Calculated properties

crystal; system; theory; remark; A_iso(⁶⁹Ga) [MHz]; ⁶⁹Ga anisotropic hyperfine parameter b (A∥ = a + 2b) [MHz]
GaN (gallium nitride); Cu dopant on a Ga site (Cu_Ga), charge 0, spin 1, about Cs symmetry, nucleus: Ga with 4 N at 1.91 to 1.95 Å, 3.22 Å from the atom with the most spin, mean of 2 alike; r2SCAN on HSE06 geometries; "the isotropic part lacks core polarization; in a test radical the isotropic part was over 25% off the all-electron value"; -11.7; 0.65